HSE06 gives a P-site vacancy with H added, near the interface of Al2O3 on InP(001) terminated by In (2.0 Å inside InP from interface 1, the cation-terminated top InP (001) surface capped by Al2O3) (remark: one site in one model; one charge is only metastable; the passivant doesn't stay bonded at the defect; includes a wider rearrangement of the stack; its depth differs with its charge; this method missed its lab check) a trap energy E_T − E_V for the +2/+1 transition, with respect to the InP valence band of 1.43 eV.